{"formula": "Na2ZnGe2S6", "sg": "Cc", "case": "on the r2SCAN structure", "xc": "CAM-B3LYP", "theoretical VBM–CBM gap [eV]": 6.27, "lab value": "band gap 3.25 eV"}
{"formula": "KSb", "sg": "P2_1/c", "case": "after r2SCAN+rVV10 structural relaxation", "xc": "r²SCAN0", "theoretical VBM–CBM gap [eV]": 2.00, "lab value": "band gap 0.9 eV"}